missing O atom with H added, near the boundary of amorphous La2O3 on amorphous SiO2, in the amorphous La2O3, 1.8 Å away from interface 1 by HISS (remark: one site in one model; a metastable level in HSE06; the passivant doesn't stay bonded at the defect; a nearby site is lower; a lower state of another sort isn't counted; includes a wider rearrangement of the stack; an unsure charge correction; the same calculation in HSE06 missed its lab check) -> trap energy ET − EV for the +2/+1 transition, with respect to the a-La2O3 valence band 2.41 eV